DFT results

Task: estimate the HSE06 on r2SCAN geometries result for Zn2SnO4 (P4122) doped to 1.5×10²¹ cm⁻³ with Ta on the Zn sublattice (6.25% of sites) (periodic array of neutral dopants, site beside 6 O, at the undoped r2SCAN lattice, site symmetry 1, no spin-orbit coupling) (remark: not checked against measurements).
Answer: calculated average energy of the third-lowest majority-spin impurity band within the band gap, referenced to the valence band maximum 3.66 eV, calculated bottom of the third-lowest majority-spin impurity band in the gap (above the valence band edge) 3.64 eV, calculated top of the third-lowest majority-spin impurity band in the gap (above the valence band edge) 3.67 eV, filling of the third-lowest majority-spin impurity band in the gap 100 %, share on Ta of the third-lowest majority-spin impurity band in the gap 74 % and share on Ta's neighbors of the third-lowest majority-spin impurity band in the gap 14 %